DFT results

compound  space group  method  C44 [GPa]  VRH Poisson's ratio  longitudinal sound velocity v_l (polycrystalline) [km/s]  shear sound speed (polycrystalline) [km/s]  θ_D from elastic constants [K]
ZrAuGa  P6_3/mmc  PET-OMAD-S (machine-learned potential)  55.43  0.309  4.244  2.233  285.0